Simulation summary

Within LDA (VWN), Co₃Fe₄Ni (Cmmm) (+1.5% uniaxial strain along [010]) is found to have a density of states within about 0.2 eV of the Fermi level of 1.119 states/eV per atom, a spin polarisation near the Fermi level of -71.40 % and a largest spin moment on one atom of 2.714 μB. Mg₄SSeTe₂ (P4̄2m) was studied in GW (G₀W₀@PBE), where its calculated band gap equals 2.98 eV. Fe2CoNi (Pmmm) (-2% biaxial strain in the (001) plane) was studied in DFT-LDA, where its volume equals 9.7 Å³ per atom. Within DFT (PBEsol), ordered Si₂.₅Ge₀.₅C₂ (R3m) (at 5 GPa) (remark: doubtful: the cell's symmetry or starting geometry may have kept it from a lower structure) is found to have a lattice constant a of 3.011 Å, a lattice constant c of 45.55 Å, a density of 3.636 g/cm³, a mean distance to the nearest neighbour of 1.916 Å, a shortest distance from C to its first shell of neighbours of 1.851 Å and a longest distance from C to its first shell of neighbours of 1.880 Å. HfZrTi2Se8 (Pmm2) (+2% biaxial strain in the (001) plane) was studied in DFT (PBE) (remark: doubtful: the average over energy may be far from the value at the Fermi level itself, and can even change the other way), where its density of states within about 0.4 eV of the Fermi level equals 0.325 states/eV per atom. CaINNa₂ (P4/mmm) (+3% uniaxial strain along [100]) was studied in PET-OMat-S (machine-learned potential), where its energy relative to the unstrained cell equals 2.714 meV/atom and its uniaxial stress, positive in tension equals 1.200 GPa. A free-standing 2D crystal of LuNbSe₆ was studied in DFT (PBEsol), where its energy of formation equals -0.85 eV per atom. KLaO₆Ti₂ (I4̄2m) was studied in DFT-LDA (remark: doubtful: it includes the strain energy of another functional's geometry), where its energy of formation equals -3.39 eV per atom.